{"compound": "C₄H₄O₂", "space_group": "P2₁, No. 4", "system": "+3% biaxial strain parallel to (001), zero out-of-plane strain", "method": "r²SCAN+D3(BJ)", "theoretical lowest direct bandgap [eV]": 4.000}
{"compound": "In2 O6 Sn1 Sr1", "space_group": "R3̄, No. 148", "system": "+1% biaxial strain parallel to (0001), zero out-of-plane strain", "method": "LAK", "theoretical lowest direct bandgap [eV]": 2.957}